Within RPA@r2SCAN, tetragonal HfW$_2$CrN$_2$ (P4mm, no. 99) is found to have a formation energy per atom of -0.60 eV per atom.
monoclinic Ba2UP2O10 (No. 12) was studied in DFT (r2SCAN), where its formation energy per atom equals -3.10 eV per atom.
Within DFT (r2SCAN), TiSnSSe3 (Cm) (remark: doubtful: it includes the strain energy of another functional's geometry) is found to have a formation energy per atom of -0.83 eV per atom.
Within DFT (PBEsol), hexagonal NbMoIr$_6$ (P$\bar{6}$m2, no. 187) is found to have a formation energy per atom of -0.50 eV per atom.
TaW2Ti4Nb2 (C2/m) was studied in DFT (PBEsol), where its formation energy per atom equals 0.00 eV per atom.
Within hybrid DFT (HSE06), orthorhombic W$_2$Pd$_3$Pt$_3$ (C222, no. 21) is found to have a formation energy per atom of -0.21 eV per atom.
Within r2SCAN+D3(BJ), TiMo3Se5Te3 (Cm) is found to have a formation energy per atom of -0.62 eV per atom.
Sr3Mn2O5 (Immm) was studied in DFT (PBEsol), where its formation energy per atom equals -2.35 eV per atom.